First-principles data

crystal; space group; functional; magnetization M [μB/atom]
Fe3GaSn2; #191; r2SCAN; 0.00